Simulation summary

## TiNbW₂C₃ (Cm), m/n superlattice, m = 1, n = 1
GGA-PBEsol results
volume: 11.4 Å³/atom

## tetragonal Ba<sub>2</sub>O<sub>6</sub>PbSn (P4/mmm, No. 123), 1 + 1 superlattice
r²SCAN+rVV10 results
volume: 14.8 Å³/atom

## monoclinic CaCo<sub>4</sub>Ga<sub>4</sub>Sr (P2/c, No. 13), 2 + 2 superlattice
MACE-MPA-0 (machine-learned potential) results
volume: 18.2 Å³/atom

## Mn4Fe2AlGa (Pmmm), 2 + 2 superlattice
GGA-PBEsol results
volume: 11.6 Å³/atom

## orthorhombic AgAuBa<sub>2</sub>In (Pmmn, No. 59), 2 + 2 superlattice
r²SCAN results
volume: 31.2 Å³/atom

## tetragonal Co<sub>4</sub>FePd<sub>3</sub> (I4/mmm, No. 139)
GGA-PBEsol results
volume: 12.2 Å³/atom

## tetragonal Ca<sub>4</sub>Ge<sub>2</sub>LaLuN<sub>2</sub> (P4/mmm, No. 123), 1 + 1 superlattice
GGA-PBEsol results
volume: 21.3 Å³/atom

## orthorhombic In<sub>8</sub>S<sub>2</sub>SeTe (Pmm2, No. 25), 2 + 2 superlattice
HSE12s results
volume: 27.0 Å³/atom

## orthorhombic AuCdTi<sub>4</sub> (Pmmn, No. 59), 2 + 2 superlattice
GGA-PBEsol results
remark: doubtful: it relaxed to a cell whose proportions differ from the given one's by over 8%
volume: 17.0 Å³/atom

## tetragonal Fe<sub>4</sub>GeSiTi<sub>2</sub> (P4/mmm, No. 123), 1 + 1 superlattice
r²SCAN results
volume: 11.5 Å³/atom

## tetragonal Ag<sub>2</sub>AlLaPb (I4mm, No. 107), 3 + 3 superlattice
PET-OMat-S (machine-learned potential) results
volume: 24.3 Å³/atom

## tetragonal ordered ZnSe<sub>0.5</sub>S<sub>0.5</sub> (P-4m2, No. 115), 4 + 4 superlattice
r²SCAN+D3(BJ) results
volume: 20.8 Å³/atom